Ga₃₂As₈P₂₃N(110) surface (P4̄2m, no. 111) by DFT (r2SCAN) → surface energy 0.83 J/m2
Nb₆O(1̄11) surface (P1̄, no. 2) by DFT (r2SCAN) → surface energy 2.40 J/m2